compound; space group; system; functional; remark; result
gaseous As(NMe2)3; -; name: tris(dimethylamino)arsine; ωB97M-V//ωB97X-D3(BJ); not checked against measurements; "vertical ionization energy 7.66 eV; adiabatic ionization energy 7.27 eV"
a-InGaZnO (In:Ga:Zn = 2:1:1); -; "In atom (bonded to 6 O; 3.14 Å from the defect) at interstitial H (charge -1; as H on metal; nearest metals Ga at 1.9 Å, In at 2.0 Å, Zn at 2.5 Å, In at 3.0 Å and In at 3.1 Å)"; r²SCAN; "not checked against measurements; a learned potential made the glass; usually not the lowest form at this charge; without the cell's charged background, about 0.2 eV higher per unit of positive charge; with the core hole its sign may differ"; "initial-state In 1s binding-energy shift (relative to its element's mean in the defect-free film) -0.66 eV; initial-state In 1s binding-energy shift (relative to the same atom without the defect) -0.07 eV"
breithauptite (nickel antimonide); P63/mmc; -; r2SCAN + Boltzmann transport; this method missed its lab check; "phonon-limited resistivity at 295 K (along a) 7.63 μΩ cm; phonon-limited resistivity at 295 K (along c) 9.87 μΩ cm; phonon-limited resistivity at 295 K (averaged over directions) 8.25 μΩ cm"
α-cristobalite SiO2(101) with 4.9 single silanols per nm²; -; reaction O-H* + SiMe3(OMe) + H2O → O-SiMe3* + MeOH + H2O (first ligand exchange), 1.63 nm² cell; r2SCAN+rVV10; -; Bader charge of the reacting Si atom at the transition state 3.03 e